Computed values

crystal, space group, system, theory, remark, result
Ca3Ni2O5, No. 71, -, PBEsol, -, DOS within ~0.2 eV of E_F 0.414 states/eV per atom; spin polarization P close to the Fermi level -49.04 %; largest on-site spin moment 0.259 μ_B
MgPb2SnTe4, No. 10, -, r2SCAN, doubtful, electron effective mass 0.23 mₑ
Au3Zn, No. 123, -, HSE06, -, frequency of the lowest Γ-point optical mode (negative values denote imaginary frequencies) 55.67 cm⁻¹
MoRhAl, I4mm, -, HSE06, -, isotropic aggregate V_S 3.812 km s⁻¹; θ_D^el 524.0 K
Ca2LaTaO6, No. 148, pressure: 5 GPa, PBEsol, -, frequency of the lowest Γ-point optical mode (negative values denote imaginary frequencies) 108.4 cm⁻¹; average ε_∞ 4.468; static refractive index n(0) averaged over directions 2.114; refractive index difference n_e − n_o -0.018
β-InSe, -, under uniaxial strain of +1% in the [11-20] direction, rVV10, -, atomic volume 31.0 A^3/atom
VCrW, No. 107, -, r2SCAN, -, a 2.993 Å; c lattice constant 9.008 Å; mass per unit volume 11.80 g/cm^3; ⟨d_NN⟩ 2.562 Å
In2GaAlAs3P, Cm, -2% biaxial strain in the (001) plane, rev-vdW-DF2, -, calculated band-gap energy 0.40 eV